Compound	System	Theory	Remark	Result
the transition state for diffusion of F into the Al/Co-terminated CoAl(110) surface	the most weakly bound atom of an adsorbed layer of 4.4 F atoms/nm² (3 per cell), with the others left on the surface, between its most stable site on the surface and that up to 2.15 Å deep	rev-vdW-DF2	-	F height above the topmost atoms of the clean surface -1.05 Å; closest fluorine–aluminum contact distance 1.84 Å; closest fluorine–cobalt contact distance 2.09 Å; d(F–F) to the nearest other atom of the adlayer 4.86 Å; atoms-in-molecules (AIM) charge of fluorine -0.98 e
interstitial F in the subsurface of Si-terminated TaSi$_2$(10$\bar{1}$2)	most favorable subsurface site in the 2.15–4.3 Å depth range for the most weakly adsorbed atom at a coverage of 9.8 F atoms per nm² (10 per supercell), the rest left on the surface	rev-vdW-DF2	the layer reconstructs the surface, and other reconstructions may be lower; metastable, as a structure with a displaced host atom lies lower	F height above the topmost atoms of the clean surface -3.57 Å; closest fluorine–silicon contact distance 1.77 Å; closest fluorine–tantalum contact distance 2.26 Å; d(F–F) to the nearest other atom of the adlayer 5.30 Å; atoms-in-molecules (AIM) charge of fluorine -0.95 e